Simulation summary

Sr5Ge2Sb2 (space group #64) / r2SCAN+rVV10 / average Bader charge of Sr 1.36 e / average Bader charge of Ge -1.41 e / average Bader charge of Sb -2.00 e
KAgMn2Br6 (space group C2/c) / r2SCAN+U+rVV10 / average Bader charge of K 0.84 e / average Bader charge of Ag 0.50 e / average Bader charge of Mn 1.32 e / average Bader charge of Br -0.66 e
bismuth oxysulphide (space group #164) / r2SCAN / average Bader charge of Bi 1.79 e / average Bader charge of O -1.25 e / average Bader charge of S -1.08 e
ScAl3C3 (space group #194) / r2SCAN / average Bader charge of Sc 1.78 e / average Bader charge of Al 2.36 e / average Bader charge of C -2.96 e